Calculated properties

According to SevenNet-l3i5+D3(BJ) (machine-learned potential), monoclinic NbAs2 (space group C2/m) (-3% (100) biaxial strain) has an energy relative to the unstrained structure of 20.40 meV/atom and an average in-plane stress (σ_xx + σ_yy)/2 (tensile > 0) of -6.190 GPa.
According to DFT-HSE06, HfZr2Pt4Bi4 (space group I-42m) (+2.25% shear strain between [100] and [001]) has an energy relative to the unstrained structure of 1.980 meV/atom and a shear stress τ of 1.157 GPa.